Computed values

MgTe [F-43m], (110) surface, 20.7 Å film by GGA-PBE → ⟨dNN⟩ 2.788 Å, vertical distance between the film's topmost and bottommost nuclei 18.77 Å, shortest interatomic distance d_min 2.742 Å
MoWS₃Se [Pm], 2D sheet, layer count 1 by PBE+D3(BJ) → ⟨dNN⟩ 2.425 Å, distance between the outermost atomic planes 3.302 Å, unit-cell parameter a 3.185 Å, lattice parameter b 5.516 Å
HgCd₂STe₂(010) slab [Imm2], 8.9-Å-thick slab by r2SCAN meta-GGA → ⟨dNN⟩ 2.666 Å, vertical distance between the film's topmost and bottommost nuclei 7.338 Å, shortest interatomic distance d_min 2.489 Å
CrCo2 [I4/mmm], (100) surface, 9.8 Å film by GGA-PBEsol (remark: doubtful) → ⟨dNN⟩ 2.341 Å, vertical distance between the film's topmost and bottommost nuclei 8.329 Å, shortest interatomic distance d_min 2.223 Å
K₃Cl₂Br(001) slab [Immm], 6.9-Å-thick slab by GGA-PBE → ⟨dNN⟩ 3.202 Å, vertical distance between the film's topmost and bottommost nuclei 4.511 Å, shortest interatomic distance d_min 3.190 Å
gamma-InSe, 2D sheet, layer count 1 by PBE+D3(BJ) → ⟨dNN⟩ 2.661 Å, distance between the outermost atomic planes 5.385 Å, unit-cell parameter a 4.027 Å
Al₂Ba₃Si₂(010) slab [Immm], 5.0-Å-thick slab by GGA-PBEsol → ⟨dNN⟩ 2.803 Å, vertical distance between the film's topmost and bottommost nuclei 4.660 Å, shortest interatomic distance d_min 2.498 Å
NbTiC₂(110) slab [P4/mmm], 4.4-Å-thick slab by GGA-PBEsol → ⟨dNN⟩ 2.119 Å, vertical distance between the film's topmost and bottommost nuclei 2.232 Å, shortest interatomic distance d_min 2.118 Å